Calculated properties

[transition-state theory on optB88-vdW//r2SCAN+rVV10 (no better than guessing on published processes)] Mo(110) (bare) against a-Si3N4 terminated by NH2 at 4.3 per nm² and NH at 4.3 per nm², initial uptake of Mo(CO)6 after the inhibitor butylamine (100 Pa; a layer with a one-molecule gap in each cell wherever it stays), precursor at 10 Pa (remark: r2SCAN+rVV10 missed its lab check on sticking probabilities; first steps on ideal surfaces, not a film's selectivity; one patch of a glass that a learned potential made; the slab has a lower form; this approach missed its lab check on selectivity; uptake on Si3N4 may be too low): decadic logarithm of the uptake rate ratio r(Mo(110))/r(Si3N4) at 150 °C = -10.0